Simulation summary

compound & symmetry & method & result \\
\hline
Sr$_{5}$Ti$_{2}$N$_{6}$ & P$\bar{1}$, triclinic & r2SCAN meta-GGA & mean Bader charge (Sr) 1.43 e; mean Bader charge (Ti) 1.90 e; mean Bader charge (N) -1.83 e \\
La$_{2}$Pt$_{2}$In & Cmmm, orthorhombic & r2SCAN meta-GGA & mean Bader charge (La) 1.52 e; mean Bader charge (Pt) -1.27 e; mean Bader charge (In) -0.49 e \\
SrLaPt & P4/mmm, tetragonal & r2SCAN meta-GGA & mean Bader charge (Sr) 1.10 e; mean Bader charge (La) 0.97 e; mean Bader charge (Pt) -2.07 e \\
C8H4Cl2N2 & C2/c & r²SCAN+rVV10 & mean Bader charge (C) 0.32 e; mean Bader charge (H) 0.09 e; mean Bader charge (N) -1.27 e; mean Bader charge (Cl) -0.21 e \\
TaPd$_{4}$Au$_{4}$ & I4/mmm, tetragonal & r2SCAN meta-GGA & mean Bader charge (Ta) 1.74 e; mean Bader charge (Pd) -0.18 e; mean Bader charge (Au) -0.25 e \\
Mg$_{2}$Cu$_{2}$Al$_{3}$ & C2/m, monoclinic & r2SCAN meta-GGA & mean Bader charge (Mg) 1.56 e; mean Bader charge (Cu) -2.52 e; mean Bader charge (Al) 0.64 e \\
BaCa$_{4}$Ag$_{2}$ & P2$_{1}$/m, monoclinic & r2SCAN meta-GGA & mean Bader charge (Ba) 0.95 e; mean Bader charge (Ca) 1.02 e; mean Bader charge (Ag) -2.51 e \\
SrCa$_{2}$SnTe$_{4}$ & P2/m, monoclinic & r²SCAN+rVV10 & mean Bader charge (Sr) 1.47 e; mean Bader charge (Ca) 1.47 e; mean Bader charge (Sn) 0.79 e; mean Bader charge (Te) -1.30 e \\